Computed values

BEEF-vdW on rev-vdW-DF2 geometries run on bare (111)-oriented nickel surface, ordered monolayer of the phosphonic acid C11H23O3P (R-PO(OH)2 → RPO3H* + ½ H2, R = undec-10-enyl), molecular coverage 4.81 nm⁻², 1 per periodic cell (remark: not checked against measurements; uncertain by about 0.2 μB) finished: spin moment of the ferromagnetic slab after coating minus that before = 0.2 μB per molecule